Q: What does HSE06 hybrid DFT give for the Li$_\text{i}$ defect in m-HfO$_2$ (net spin 1 μB at charge 0 and 0 μB at charge -1) (remark: one charge is never the lowest (negative U))?
A: The mass-weighted displacement ΔQ between the charge states (0/-1) is 2.52 amu^½ Å and the largest displacement of an atom between the charge states (0/-1) is 0.13 Å.

Task: estimate the r2SCAN meta-GGA result for the Ni$_\text{i}$ defect in wurtzite GaN (net spin 1 μB at charge +1 and 0 μB at charge 0).
Answer: mass-weighted displacement ΔQ between the charge states (+1/0) 3.33 amu^½ Å and largest displacement of an atom between the charge states (+1/0) 0.31 Å